Computed values

compound	symmetry	functional	result
Sr2MgIrGa2	Ibam	DFT (r2SCAN)	ρλ along the worst axis 32.6 ×10⁻¹⁶ Ω m²
RhHg2	P4/mmm	DFT (r2SCAN)	ρλ along the worst axis 18.7 ×10⁻¹⁶ Ω m²
AgAu5Zn2	Immm	DFT (r2SCAN)	ρλ along the worst axis 11.1 ×10⁻¹⁶ Ω m²
Ca4CuAg3	Pmm2	DFT (r2SCAN)	ρλ along the worst axis 19.4 ×10⁻¹⁶ Ω m²
Li2Fe3PtO8	R-3m	r2SCAN+U	ρλ along the worst axis 52.1 ×10⁻¹⁶ Ω m²; transport spin polarization 100 %
Hf3Au4	I4/mmm	DFT (r2SCAN)	ρλ along the worst axis 56.8 ×10⁻¹⁶ Ω m²
La7Rh3	P63mc	DFT (r2SCAN)	ρλ along the worst axis 35.7 ×10⁻¹⁶ Ω m²
Sc3Ni2Zn9	Immm	DFT (r2SCAN)	ρλ along the worst axis 15.8 ×10⁻¹⁶ Ω m²
Ni3Ir2Cu	Fddd	DFT (r2SCAN)	ρλ along the worst axis 18.7 ×10⁻¹⁶ Ω m²; transport spin polarization 22 %
Sr2Pt4ZnSn3	P-4m2	DFT (r2SCAN)	ρλ along the worst axis 28.1 ×10⁻¹⁶ Ω m²
LaAu2InAl	P4/nmm	DFT (r2SCAN)	ρλ along the worst axis 18.1 ×10⁻¹⁶ Ω m²
Ba6Au3Sn	P2_1/m	DFT (r2SCAN)	ρλ along the worst axis 93.3 ×10⁻¹⁶ Ω m²
BaInSn	Imm2	DFT (r2SCAN)	ρλ along the worst axis 160 ×10⁻¹⁶ Ω m²
Mg14ZrAl	P-6m2	DFT (r2SCAN)	ρλ along the worst axis 33.5 ×10⁻¹⁶ Ω m²; transport spin polarization 0.0 %
BaPdPtAl	R3m	DFT (r2SCAN)	ρλ along the worst axis 34.6 ×10⁻¹⁶ Ω m²
SrCa2Ga6	P6/mmm	DFT (r2SCAN)	ρλ along the worst axis 26.9 ×10⁻¹⁶ Ω m²
YUC2	R-3m	DFT (r2SCAN)	ρλ along the worst axis 70.9 ×10⁻¹⁶ Ω m²
Zr5Co2Rh	I4/mcm	DFT (r2SCAN)	ρλ along the worst axis 19.7 ×10⁻¹⁶ Ω m²
PaSc3Ru3	R3m	DFT (r2SCAN)	ρλ along the worst axis 51.6 ×10⁻¹⁶ Ω m²
K3LiHg2F9	P-3m1	DFT (r2SCAN)	ρλ along the worst axis 276 ×10⁻¹⁶ Ω m²; transport spin polarization -100 %
Mg3IrZn8	R3m	DFT (r2SCAN)	ρλ along the worst axis 26.8 ×10⁻¹⁶ Ω m²
Sr2NiPd4Ge3	P-4m2	DFT (r2SCAN)	ρλ along the worst axis 42.3 ×10⁻¹⁶ Ω m²
VRh2Pt8	C2/m	DFT (r2SCAN)	ρλ along the worst axis 11.5 ×10⁻¹⁶ Ω m²; transport spin polarization -16 %
Ti5WRu6	Immm	DFT (r2SCAN)	ρλ along the worst axis 19.2 ×10⁻¹⁶ Ω m²